Simulation summary

| crystal | symmetry | system | functional | remark | result |
|---|---|---|---|---|---|
| FeNi6 | R-3, rhombohedral | (10-11) face, 8.2 Å thick layer | DFT (r2SCAN) | - | mean distance to the nearest neighbour 2.392 Å; distance between the film's outermost nuclei 7.399 Å; shortest distance between two atoms 2.341 Å |
| TaW2Mo | Fm-3m, cubic | (110) face, 6.7 Å thick layer | HSE03+SOC | - | calculated band gap 0.00 eV |
| Nb3WSe8 | Cm, monoclinic | freestanding sheet, 1 layer thick | rVV10 | - | energy of formation -0.61 eV/atom |
| Ti2Pd2In | - | (100) surface slab, around 11 Å in thickness, indices relative to the ordered structure's axes | vdW-DF-cx | doubtful: the cells may be in different spin or electronic states, so their differences needn't come from the stated change | density of states within about 0.2 eV of the Fermi level 1.200 states/eV per atom |